First-principles data

According to r2SCAN shifted to the HSE06 gap, PbSbO2I [Cmcm] has a computed absorption onset relative to the band gap of 0.64 eV, an E_onset (direct absorption, α = 10/μm) of 3.73 eV, a direct absorption coefficient at 589 nm of 0.00 per μm and a theoretical maximum power conversion efficiency of a 0.5 μm thick solar cell from direct absorption of 3.0 %. According to r2SCAN shifted to the HSE06 gap, EuLuSi4N7 [P63mc] has a computed absorption onset relative to the band gap of 0.13 eV, an E_onset (direct absorption, α = 10/μm) of 4.26 eV, a direct absorption coefficient at 589 nm of 0.00 per μm and a theoretical maximum power conversion efficiency of a 0.5 μm thick solar cell from direct absorption of 6.3 %. According to r2SCAN shifted to the HSE06 gap + SOC, Cs4Li2BiSb [P-6m2] has a computed absorption onset relative to the band gap of 0.44 eV, an E_onset (direct absorption, α = 10/μm) of 1.53 eV, a direct absorption coefficient at 589 nm of 25 per μm and a theoretical maximum power conversion efficiency of a 0.5 μm thick solar cell from direct absorption of 16.2 %. At the r2SCAN+rVV10 shifted to the HSE06 gap level, Cs2Cu2Sb2Se5 [P-1] shows a computed absorption onset relative to the band gap of 0.35 eV, an E_onset (direct absorption, α = 10/μm) of 2.37 eV, a direct absorption coefficient at 589 nm of 2.2 per μm and a theoretical maximum power conversion efficiency of a 0.5 μm thick solar cell from direct absorption of 21.8 %.